Computed values

CCSD(T)//ωB97X-D3(BJ) gives the gas-phase ion-pair formation e⁻ + Ru(allyl)I → RuI⁻ + allyl⁺ + e⁻ (remark: not checked against measurements) a 0 K thermochemical threshold energy of 9.67 eV. r²SCAN-D4//ωB97X-D3(BJ) predicts that electron-impact ion-pair formation from gas-phase WO2S giving WOS⁺ and O⁻ (remark: not checked against measurements) has a 0 K thermochemical threshold energy of 13.39 eV.